With HSE06, we obtain for the Al_In-Al_In associate in bixbyite In2O3 (space group Ia-3) (charge +1, spin 1/2, on the In site with 6 O at a mean 2.18 Å and the In site with 6 O at a mean 2.19 Å, about C1 symmetry, nucleus: In with 6 O at 2.11 to 2.34 Å, 2.34 Å from the atom with the most spin) (remark: the isotropic part lacks core polarization) a principal ¹¹⁵In hyperfine coupling constant of smallest magnitude of -57.1 MHz, an intermediate-magnitude principal value of the ¹¹⁵In hyperfine tensor of -57.4 MHz and a ¹¹⁵In HFC tensor principal value of greatest magnitude of -58.8 MHz.

With LAK on r²SCAN geometries, we obtain for a Zn atom (bonded to 4 O at 1.94 to 2.03 Å) in a-InGaZnO (In:Ga:Zn = 1:3:6) (quenched structure 5, no defects) (remark: such values missed their lab check; a learned potential made the glass) a QCC C_Q for Zn-67 of -21.6 MHz.

Calculations on one H2O molecule in Nb2O5 in the amorphous state (at one cell's bottleneck, in a ring of 5 Nb and 5 O atoms, centred 1.65 Å from the nearest atom of the undisturbed glass, closest contact H to O 2.17 Å, at the transition state) with r²SCAN+rVV10 (remark: a learned potential made the glass; bonds of the glass change; for the intact gas, which may also react with the glass; one of the path's saddles is unconfirmed, so the barrier may be too low; a lower path may be missing) yield a net Bader charge on the molecule of 0.07 e, a maximum bond length in the molecule of 0.976 Å, a max. glass-atom displacement of 1.17 Å, a host strain energy of 1.36 eV and a residual strain energy after gas removal of 0.09 eV.

Calculations on a Zn atom (bonded to 4 O; 2.36 Å from the defect) at an O vacancy holding one H (charge -1; as H on metal; the missing O was bonded to 1 In and 2 Zn; nearest metals Zn at 1.6 Å, Zn at 1.8 Å, In at 1.8 Å, In at 2.8 Å and Zn at 2.8 Å) in a-InGaZnO (In:Ga:Zn = 1:1:4) with HSE06 on r²SCAN geometries (remark: such values missed their lab check; a learned potential made the glass; metals trap two of the electrons, and in HSE06 such forms are almost never as stable as charge +1) yield a QCC C_Q for Zn-67 of -32.3 MHz.

Calculations on cadmium telluride (CdTe) (space group F-43m) (compressive loading in the [100] direction, uniaxial stress state) with r2SCAN yield a Young's modulus E in the linear elastic regime of 23.8 GPa.

With rev-vdW-DF2, we obtain for MoHCp(CO)3 adsorbed on Mo(110) precovered with 11.4 O per nm² (1.75 nm² of surface per periodic cell) (remark: a bond is so stretched that an adsorbate may be little more than its pieces; it may split as it lands; the layer has a lower arrangement that the search missed) a Bader net charge Q_ads of -1.16 e, a ΔΦ_ads of -0.69 eV and a maximum harmonic vibrational wavenumber of the adsorbate of 3156 cm⁻¹.

With PBEsol, we obtain for the band of the O-H stretch of OH bonded to two Hf and Mo (one mode per cell) at the reacting site before the step O-H* + O-MoO2Cl* → (O)2MoO2* + HCl (earlier: MoO2Cl2 binds at O-H and loses Cl as HCl) on hydroxylated (001) surface of monoclinic HfO2 with 7.6 bridging OH groups per nm² (cell covering 1.1 square nanometres) (remark: such values missed their lab check in r2SCAN+rVV10) a harmonic vibrational frequency of 3623 cm⁻¹.

Calculations on the Ce_Hf defect in ordered Hf0.5Zr0.5O2 (space group P-1) (ordered alloy) with DD-RSH-CAM (remark: not checked against measurements) yield a PL FWHM (300 K, hole capture, initial charge -1) of 0.74 eV.

Calculations on Al3Zr intermetallic (space group I4/mmm) (D0_23 structure) with r2SCAN (remark: not checked against measurements) yield an area-normalized bulk ballistic conductance G_bal/A along [1-10] at 300 K of 0.430 ×10¹⁵ S/m².

Calculations on free-standing rs-AlN(100) (bulk space group Fm-3m, thickness of 8 cation layers) ((2×2) surface cell of 32 Å², 2 H2O adsorbed per side) with r²SCAN+rVV10 (remark: not checked against measurements; it may have no barrier to the lower form; only metastable) yield a magnitude of the in-plane cation–anion polar displacement at the film center of 0.040 Å and an out-of-plane cation–anion polar displacement magnitude δ⊥ at the film center of 0.000 Å.

Calculations on water-induced Ge–O bond scission in the SiGe-oxide model cluster Ge(OH)F2-OSiH3 in aqueous media (3 additional explicit water molecules, pure water, associative mechanism) with ωB97M-V/SMD//B3LYP-D4 (remark: this method missed its lab check) yield a gas-phase electronic contribution to the activation free energy at 25 °C of 61.7 kJ/mol, a continuum solvation correction ΔΔG_solv to the free-energy barrier at 25 °C of -29.0 kJ/mol, a vibrational zero-point term in the activation Gibbs energy at T = 25 °C of -6.2 kJ/mol, a thermal enthalpy component of the free energy barrier at 25 °C of 1.2 kJ/mol and an entropy correction (-TΔS) to the Gibbs activation energy at 25 °C of -1.6 kJ/mol.

Calculations on the Nb_Zr-V_O associate in baddeleyite (ZrO2) (charge -1, spin 1, on the O site with 4 Zr at a mean 2.21 Å, about C1 symmetry, nucleus: O with 2 Zr at 2.01 to 2.09 Å and 1 Nb at 2.14 Å, 2.14 Å from the atom with the most spin) with r²SCAN on HSE06 geometries yield an electric quadrupole interaction constant eQV_zz/h of O-17 of -1.27 MHz and a Voronoi spin population of the atom of 0.070 electrons.

Calculations on Si diffusion along the fcc Cu Σ3[1-10](112) STGB with PBEsol (remark: the same calculation in r2SCAN missed its lab check) yield an energy difference between substitutional Si and the most stable state of Si there of 0.00 eV, an energy of the Si_Cu–V_Cu pair relative to the most stable Si state there of 0.74 eV and an energy of the Si interstitial/interstitialcy relative to the lowest-energy Si configuration there of 1.10 eV.

With RPBE//rev-vdW-DF2, we obtain for AlI3 on the Al/Rh-terminated (110) surface of RhAl at an initial CH2CHCH2 coverage of 3.0 nm⁻² (1.01 nm² of surface per periodic cell) (remark: the same calculation in rev-vdW-DF2 missed its lab check on clean surfaces) a surface binding energy of the adsorbate, Eb (negative if bound) of -0.38 eV.

Calculations on the removal of one surface atom as GaCl3(g) on bare GaAs(110) following chlorine adsorption, 13.3 × 10¹⁴ cm⁻² Cl added (simulation cell with a 1.35 nm² cross-section parallel to the surface) with rev-vdW-DF2//r²SCAN+rVV10 (remark: not checked against measurements; a rebuilt layer, which a real surface needn't reach; an upper bound) yield an energy required for removal at the least strongly held site found, any ligands being taken from the surface of 0.79 eV.

Calculations on the Be_Li defect in LiNbO3-type TaLiO3 with r2SCAN (remark: this charge state isn't settled) yield a closest beryllium–oxygen distance, charge state 0 of 1.58 Å and a magnitude of the Be displacement from its lattice site for defect charge 0 of 0.57 Å.

Calculations on a single Nb dopant replacing a host atom 1.8 Å under the Rh(100) surface with RPBE on rescaled rev-vdW-DF2 geometries (remark: the same calculation in rev-vdW-DF2 missed its lab check on pure metals) yield a ΔE_sub (Nb from Nb(s), Rh to Rh(s)) of -2.16 eV and a ΔE_seg (this site minus the equivalent site at 3.7 Å depth) of -0.51 eV.

Calculations on the C_Al-V_Al associate in corundum (Al2O3) (charge +2, spin 2, about C1 symmetry, nucleus: C with 3 O at 1.28 to 1.29 Å, part of the defect, 6.86 Å from the atom with the most spin) with r²SCAN on HSE06 geometries (remark: the ground state is unsure; in a test radical the isotropic part was over 25% off the all-electron value) yield an isotropic ¹³C hyperfine coupling constant of -0.02 MHz and a dipolar ¹³C hyperfine coupling constant T (A∥ = a_iso + 2T) of 0.20 MHz.

With TASK, we obtain for an N vacancy near the interface of Si3N4 on Si(001) (0.3 Å into the amorphous Si3N4 from interface 1) (remark: one site in one model; shallow levels aren't counted; the carrier is trapped on other atoms nearby; the defect moves or rebonds away from this site) a stable charge state q for EF = EV (Si) of 0.00 e and a thermodynamically stable charge state for EF at the Si CBM of -1 e.

Calculations on H_i near the o-HfO2(100)/a-SiO2 interface (orthorhombic HfO2, 6.1 Å from interface 2, O CN = 1 at q = +1, Hf CN = 2 at q = -1) with HSE06 (remark: one site in one model; a metastable level; the H stays a proton, with its electrons on the stack's own atoms; its depth differs with its charge; this method missed its lab check) yield a trap energy above the o-HfO2 valence band maximum, +1/0 transition of 5.59 eV, a (+1/0) charge transition level relative to the o-HfO2 CBM, measured downward of 0.44 eV, a +1/0 CTL referenced to the VBM of amorphous SiO2 of 5.99 eV and an E_CBM(a-SiO2) − ε(+1/0) of 1.49 eV.

With optB88-vdW//rev-vdW-DF2, we obtain for the reaction Sc(acac)3* → Sc(CH3C(O)CHC(CH2)O)(acac)2* + H* on Al/Sc-terminated Al3Sc(111) precovered with 10.3 Sc per nm² (2.03 nm² cell, acac: acetylacetonate) (remark: the same calculation in rev-vdW-DF2 missed its lab check on clean surfaces' barriers; the surface itself rearranges; it may split as it lands) an energy barrier for the surface reaction from the adsorbed initial state of 0.66 eV.

With LDA, we obtain for tetragonal (P42/nmc) ZrO2 with Sr on 6.25% of the cation sites and Nb on 12.5% of the cation sites (stress-free, one quasi-random Zr26Nb4Sr2O64 cell) (remark: the same calculation in r2SCAN+rVV10 missed its lab check; the tetragonal cell is distorted, and is tetragonal only on average) a relative energy with respect to the ferroelectric Pca2_1 phase of -0.6 meV per formula unit.

Calculations on Si-doped wurtzite Zn0.67Mg0.33O with Si on 4.17% of cation sites and charge-compensating vacancies on 4.17% of cation sites (zero external stress, random alloy modelled by one Zn28Mg16Si2O48 SQS) with HSE06 (remark: not checked against measurements) yield a static dielectric constant in the c-plane, strain-clamped of 7.29 and an ε33^S (static) of 8.45.

With r2SCAN, we obtain for interstitial C in a stack of amorphous HfO2 and amorphous SiO2 between TiN(001) electrodes with 1.7 more O per nm² (in the electrode's outer plane at interface 1 (with the amorphous HfO2), 8.6×10¹³ per cm²) (remark: one site in one model; includes a wider rearrangement of the stack; not checked against measurements) a formation energy at the electrode's Fermi level (against graphite) of 1.41 eV.

Calculations on γ-InSe (R3m) with 3.12 % of the Se atoms substituted by Br, i.e. 5.3×10²⁰ Br per cm³ (bulk layered crystal, neutral dopants (q = 0) in a periodic array, site coordinated by 3 In in the higher-z half of its layer, cell vectors fixed at the undoped r2SCAN+rVV10 lattice, site symmetry 3m, no spin-orbit interaction) with r²SCAN on r²SCAN+rVV10 geometries (remark: the same calculation in HSE06 missed its lab check; another form is close in energy, and other methods may prefer it; the sampled k-points may miss some valleys) yield a m*_opt (electrons) of 0.357 m0 and a bare plasma energy of 1.43 eV.

Calculations on an O atom (bonded to 3 In and 1 Zn; 3.23 Å from the defect) at an O vacancy (charge 0; the missing O was bonded to 1 In and 2 Ga; nearest metals In at 1.6 Å, Ga at 1.8 Å, Ga at 2.1 Å, In at 2.9 Å and In at 3.6 Å) in a-InGaZnO (In:Ga:Zn = 2:3:1) with r2SCAN (remark: not checked against measurements; a learned potential made the glass; with the core hole its sign may differ) yield an initial-state O 1s core-level binding energy shift relative to the O average in the defect-free film of -0.30 eV and an initial-state oxygen 1s core-electron binding energy minus that of the same atom without the defect of -0.01 eV.

With r²SCAN on r²SCAN+rVV10 geometries, we obtain for a surface O atom (bonded to O and 3 Ti; 1.8 Å below the adsorbate-free surface's top heavy atom) beside reacted F2 (split into 2 × F (on Ti)) on hydroxylated anatase TiO2(001) surface (4.7 terminal OH/nm²) (areal coverage of 0.78 per square nanometer) (remark: the real surface's full reconstruction is left out; other products may be lower; less sure, as electrons probably drifted into a level that the hole pulls down) a final-state Bader charge of O, including the core-hole charge of -0.37 e.

With harmonic transition-state theory on rev-vdW-DF2, we obtain for the reaction Si2H6* → 2 SiH3* on Si-terminated tetragonal MoSi2(112) precovered with 3.6 (Cp) per nm² (1.65 nm² of surface per periodic cell) (remark: this method missed its lab check on clean surfaces' barriers; the barrier may be too high, as the path starts above the reactants' lowest state; the layer rearranges into a higher form than its reference, and a lower one may exist; the search may have missed a lower arrangement of the layer) a log10 of the forward rate constant in s⁻¹ at 200 °C of -5.6, a log10 of the forward rate constant in s⁻¹ at 300 °C of -2.7, a log10 of the forward rate constant in s⁻¹ at 400 °C of -0.6 and a log10 of the reactive uptake coefficient at 300 °C, excluding site blocking by the layer of -15.4.

Calculations on an ordered monolayer of the carboxylic acid C7H5F9O2 (R-COOH → RCOO* + ½ H2, R = 1H,1H,2H,2H-perfluorohexyl) on bare (111)-oriented silver surface with optB88-vdW on rev-vdW-DF2 geometries (remark: not checked against measurements; a small difference, which magnifies errors) yield an incremental reaction energy per added molecule (2.32 → 2.78 nm⁻², negative if exothermic) of -0.7 eV and an incremental reaction energy per added molecule (2.78 → 3.47 nm⁻², negative if exothermic) of -1.4 eV.

Calculations on the etch step *WO + *F → WOF(g) (the W is an adatom, and takes F from the terrace) on W(110) with a terrace F coverage of 0.9 nm⁻² (simulation cell with a 1.13 nm² cross-section parallel to the surface) with rev-vdW-DF2//r²SCAN+rVV10 (remark: not checked against measurements) yield a ΔEr for forming the adsorbed products, before they desorb of -0.93 eV and a reaction energy to the adsorbed product in its lowest form found of -1.03 eV.

With r²SCAN+rVV10//rev-vdW-DF2, we obtain for atomic H adsorbed on Al/Ni-terminated NiAl(110) precovered with 1.2 iPr-amd per nm² (1.64 nm² cell, iPr-amd: N,N'-diisopropylacetamidinate) (remark: the same calculation in rev-vdW-DF2 missed its lab check on clean surfaces) a formation energy referenced to gas-phase H2 of -0.52 eV.

Calculations on a surface Si atom (bonded to 3 Si, and to O of the adsorbate; 0.3 Å below the adsorbate-free surface's top heavy atom; one of 2 alike) beside reacted RuO4 (inserted into a surface Si-Si bond) on bare Si(100), with buckled dimers (p(2×2)) (coverage 0.85 per nm²) with HSE06 ΔSCF on r²SCAN+rVV10 geometries (remark: its lab check passed, but had no case like this; other products may be lower) yield a Si 2p3/2 core ionization energy (relative to the vacuum level of the surface with no adsorbate, calibrated using one experimental peak) of 104.50 eV and a Si 2p3/2 core-level shift with respect to the substrate line of 0.20 eV.